## Sc2As2Se3Te3 (Pm), at 4 GPa
HSEsol results
calculated Eg^dir: 0.549 eV

## Ti2CoCuAl4 (R-3m, #166), +0.5% biaxial strain in the (11-20) plane
EAM (force field) results
mean atomic volume: 16.1 Å3/atom

## TaNiGe (P4/nmm, #129)
r2SCAN results
mean atomic volume: 14.1 Å3/atom

## Cr2Ni2AgAu3 (Fmmm, #69), on the lattice of Cr2Pd2AgAu3
r2SCAN results
calculated energy gap: 0.00 eV

## Hg2Zn5S5Se2 (R3m, #160), +0.8% biaxial strain in the (0001) plane
MACE-MPA-0 (machine-learned potential) results
mean atomic volume: 23.3 Å3/atom

## Mg4PdCu2 (R-3m, #166)
PBEsol results
calculated energy gap: 0.00 eV

## Na2LaInSe4 (P2/m, #10), on the lattice of Na2LaBiSe4
HSE06 results
calculated energy gap: 1.25 eV

## MnPd6Au2 (C2/m, #12)
MACE-MPA-0 (machine-learned potential) results
Hill shear modulus: 46.91 GPa
Young's modulus E in the Hill approximation: 126.7 GPa
Poisson's ratio (Voigt–Reuss–Hill average): 0.350
longitudinal wave velocity of the polycrystalline aggregate: 4.029 km s⁻¹
polycrystalline shear wave velocity: 1.933 km s⁻¹
ΘD (elastic): 256.9 K

## LiAlSiGeO6 (P2, #3), +1% biaxial strain in the (010) plane
evGW0@r2SCAN results
calculated energy gap: 7.89 eV

## C14H16Cl2N2O6 (P-1, #2), -2.4% biaxial strain in the (100) plane
rVV10 results
remark: doubtful
hole effective mass (harmonic mean over directions): 4.173 m_0

## In3Se (R-3m, #166)
r2SCAN results
electronic DOS in a window of about ±0.2 eV centered on the Fermi energy: 0.361 states/eV per atom
average electron speed at the Fermi level: 8.929 10⁵ m/s
total-energy difference E − E_Imm2: -29.52 meV per atom

## Cs2N3I (P4/mbm, #127)
PBEsol+D3(BJ) results
hole effective mass (harmonic mean over directions): 1.079 m_0